Simulation summary

- freestanding (110)-oriented ZrO<sub>2</sub> thin film 7 cation layers thick, cut from the ferroelectric orthorhombic Pca2_1 phase, without surface passivation, polar axis along [001]: one-shot HSE06 on r2SCAN+rVV10 orbitals and geometries (remark: not checked against measurements) surface energy γ (mean of both faces) 1.6 J m-2, energy above the bulk monoclinic (P21/c) polymorph 596.3 meV per cation, energy of the parent bulk crystal relative to the bulk monoclinic (P21/c) phase 62.4 meV per cation
- freestanding (100)-oriented monoclinic Hf<sub>0.5</sub>Zr<sub>0.5</sub>O<sub>2</sub> (P21/c) thin film with a thickness of 6 cation layers, 2 additional O incorporated as peroxide at each surface, cell area 27 Å², Hf and Zr on alternating atomic planes: r2SCAN+rVV10 (remark: not checked against measurements) surface energy γ (mean of both faces, relative to the crystal and free O2 at 0 K) 2.3 J m-2, E<sub>form</sub> from bulk monoclinic P21/c and free molecular O<sub>2</sub> at 0 K 654.9 meV per cation, energy to add oxygen from O<sub>2</sub> to the adsorbate-free film as peroxide, per added atom (negative if downhill) 0.197 eV, magnitude of the vacuum-level step across the film 0.01 eV, IP − IP_bare (each from the bulk valence band edge and averaged over both faces) 1.38 eV
- a free-standing (101) film of 6 cation layers cut from rutile (P42/mnm) GeO2, at +2% biaxial strain, bare: r2SCAN+rVV10 (remark: not checked against measurements) surface energy γ (mean of both faces, relative to the equally strained crystal) 1.9 J m-2, energy relative to the bulk rutile (P42/mnm) phase without strain 499.4 meV per cation, energy of the equally strained crystal that it was cut from relative to the bulk rutile (P42/mnm) phase without strain 29.3 meV per cation, magnitude of the vacuum-level step across the film 0.00 eV
- free-standing rock-salt (Fm-3m) MgO(100) slab with 8 cation layers, (2×2) cell, 1 H<sub>2</sub>O(ads)/35 Å² on each side: LDA on r2SCAN+rVV10 geometries (remark: the same calculation in r2SCAN+rVV10 missed its lab check) surface energy γ (mean of both faces, relative to the crystal and free H2O at 0 K) 0.8 J m-2, adsorption energy per H<sub>2</sub>O relative to the bare film (negative if favorable) -0.832 eV
- a free-standing (001) film of 4 cation layers cut from θ (C2/m) Al2O3, indexed on a 11.8 × 2.9 × 5.6 Å cell, bare: LDA on r2SCAN+rVV10 geometries (remark: not checked against measurements; it may have no barrier to the lower form; only metastable) surface energy γ (mean of both faces) 2.6 J m-2, energy relative to the bulk α (corundum, R-3c) phase 811.0 meV per cation, magnitude of the vacuum-level step across the film 0.00 eV
- 5-cation-layer free-standing (111) slab of cubic P-43m HfO<sub>2</sub>, at -3% biaxial strain, bare, held to its symmetry: r2SCAN+rVV10 (remark: not checked against measurements; keeps its phase only while its symmetry is held) surface energy γ (mean of both faces, relative to the equally strained crystal) 1.2 J m-2, energy relative to the unstrained bulk monoclinic (P21/c) phase 514.1 meV per cation, E − E<sub>min</sub> (E<sub>min</sub>: lowest energy found for this film) 5 meV per cation, vacuum level step across the film (positive-polarization side minus negative-polarization side) -0.58 eV
- niobium trialuminide (NbAl<sub>3</sub>) [#139], (213) face, outer planes as cut: Al/Al/Al/Nb at depths of 0.0/0.4/0.7/1.1 Å, axes: 3.8 × 3.8 × 8.6 Å: optB88-vdW//rev-vdW-DF2 (remark: not checked against measurements) surface energy γ (at mid-range chemical potentials) 1.9 J m-2
- cobalt monosilicide (CoSi) [#198], (210) face, outer planes as cut: CoSi/CoSi/CoSi/Si at depths of 0.0/1.4/1.6/1.7 Å: r2SCAN+rVV10//rev-vdW-DF2 (remark: not checked against measurements) surface energy γ 3.0 J m-2
- vanadium trialuminide (VAl<sub>3</sub>) [#139], (001) face, outer planes as cut: AlV/Al2/AlV/Al2 at depths of 0.0/2.1/4.1/6.2 Å, axes: 3.8 × 3.8 × 8.3 Å: rev-vdW-DF2 (remark: not checked against measurements) surface energy γ (at mid-range chemical potentials) 2.4 J m-2, surface energy γ (Al-poor limit) 2.2 J m-2, surface energy γ (Al-rich limit) 2.6 J m-2
- free-standing (0001) film of 6 cation layers cut from layered hexagonal (P63/mmc) AlN, indices in the a, b, c = 3.3, 3.3, 4.1 Å setting, adsorbate-free: r2SCAN+rVV10 (remark: not checked against measurements) surface energy γ (mean of both faces) 1.2 J m-2, E<sub>rel</sub> (ref. bulk WZ, P63mc) 441.0 meV per cation, energy of the crystal that it was cut from relative to the bulk wurtzite (P63mc) phase 211.8 meV per cation, magnitude of the vacuum-level step across the film 0.00 eV
- a free-standing (100) film of 6 cation layers cut from β (C2/m) Ga2O3, indexed on a 12.2 × 3.0 × 5.8 Å cell, 2×1 cell, with 2 × (O replaced by 2 F) on each face per 35 Å² cell: PBEsol on r2SCAN+rVV10 geometries (remark: not checked against measurements) surface energy γ (mean of both faces, relative to the crystal and free HF and H2O at 0 K) 0.3 J m-2, energy relative to the bulk β (C2/m) phase and free HF and H2O at 0 K 49.8 meV per cation, ΔE<sub>rxn</sub> per O exchanged for 2 F (clean-slab reference, HF consumed, H<sub>2</sub>O formed, negative if favored) -0.352 eV, magnitude of the vacuum-level step across the film 0.00 eV